First-principles data

With r2SCAN ΔSCF on r2SCAN+rVV10 geometries, we obtain for a W atom (in F5W; bonded to 5 F, and to O of the surface) of the adsorbed product of the step O-H* + WF6 → O-WF5* + HF on hydroxylated wurtzite ZnO(10-10) with 3.0 terminal OH, 3.0 bridging OH and 3.0 H2O per nm² (surface concentration Γ = 0.75 nm⁻²) (remark: not checked against measurements; the product may have lower forms; less sure for a transition metal in a compound) a W 4f7/2 initial-state shift vs. W bound to 6 F in WF6(g) of -2.09 eV.